First-principles data

Si0.5Ge0.5(100)-(2×1), with one H on each dimer atom, etch step (*Ge)2(*SiH)GeH + H2O2(g) → (*Ge)(*SiH)GeH(OH) + *Ge(OH) (H2O2 breaking the Ge-Ge back bond), 1.22 nm² cell
functional: RPBE//r2SCAN+rVV10
remark: not checked against measurements; one random arrangement of the alloy
E_ads before reaction (negative = bound): 0.11 eV
minimum ΔE_rxn over the sites sampled (separated reactants → product): -2.17 eV